At the r2SCAN level, Gd2WO6 (P212121) shows an elongation of the equilibrium shape of 1.06, a flatness of the equilibrium shape of 1.04, a share of the equilibrium shape on its main form of face of 41 %, a mean surface energy of the equilibrium shape of 1.02 J/m², a formation energy of a 5 nm particle of -3.129 eV per atom and a sphericity of the equilibrium shape of 0.93.

According to r2SCAN, interstitial N in LiSc4Al3 (P4/mmm) has a change of the cell's net moment with one N atom added of 0.00 μB.

According to r2SCAN, NdFeB4 (Pbam) has a density of 6.52 g/cm³, an energy above competing phases of 78 meV/atom and a states at Fermi level of 0.24 per eV per atom.

According to r2SCAN, Rb2MgZnF6 (P4/mmm) has a net moment of 0.00 μB/atom.

According to HSE06, orthorhombic AcWN3 (No. 29) has a volume of 13.4 Å³/atom.

According to r2SCAN, monoclinic Y4Ni11In20 (No. 12) has a density of 8.31 g/cm³, an energy above competing phases of 11 meV/atom, a cohesive energy of 3.66 eV/atom and a states at Fermi level of 0.38 per eV per atom.

According to r2SCAN+U+rVV10, the (-201) surface of NiV2O6 (C2/m) has a semilocal ionisation energy of 9.24 eV and a semilocal electron affinity of 6.72 eV.

According to HSE06, Gd2Mo3O12 (P213) has a computed band gap of 5.60 eV.

At the r2SCAN level, D024 TiPt3 (No. 194) shows a density of 17.44 g/cm³, an energy above competing phases of -65 meV/atom, a cohesive energy of 6.33 eV/atom and a states at Fermi level of 0.23 per eV per atom.

At the B3LYP level, Cd11Zn12BeO24 (R3) shows a net moment of 0.00 μB/atom.

At the r2SCAN+rVV10 level, monoclinic AgCrP2S6 (No. 13) shows an energy of formation of -0.50 eV/atom.

According to r2SCAN, orthorhombic Pd2RhSbTe2 (No. 62) has an energy of formation of -0.37 eV/atom.

According to HSE06, monoclinic NaLi2Tl3Cu2In2S10 (No. 5) has a computed band gap of 1.17 eV.

At the r2SCAN level, hexagonal Mg16Hf15ReB64 (No. 191) shows a density of 6.99 g/cm³, an energy above competing phases of 33 meV/atom, a cohesive energy of 6.06 eV/atom and a states at Fermi level of 0.14 per eV per atom.

According to r2SCAN, trigonal BiInTeO6 (No. 163) has an energy of formation of -1.40 eV/atom.

According to r2SCAN, the (100) tetragonal TaCo4Al3 surface (No. 139) has a surface energy of 2.40 J/m2.